First-principles data

At the PBE level, a sheet of GaSbSe3 (+1% biaxial strain in its plane) shows a calculated band gap of 0.0 eV.
According to PBE0@PBE, BiLiO3 (R-3c) has a calculated band gap of 2.1 eV. As measured, BiLiO3 (Pccn) has an optical gap of 1.7 eV (diffuse reflectance).
At the PBEsol level, Al5Co2Ni3 (Cmmm) shows a calculated band gap of 0.0 eV.
According to GLLB-SC, HfO4Si (R-3m) has a calculated band gap of 8.1 eV. Experimentally, HfO4Si (amorphous) has a band gap of 6.0 eV.
At the PBE level, As2Cu2O7 (C2) (under biaxial strain of -2% in the (100) plane) (remark: not the ground state) shows a calculated band gap of 0.0 eV.
At the PBEsol level, Ge2O6SnZr (Fm-3m) shows a calculated band gap of 1.6 eV.
According to LDA, SnTe4W (P2/m) has a calculated band gap of 0.0 eV.
At the r2SCAN level, C4ErZr (Pmmm) shows a calculated band gap of 0.0 eV.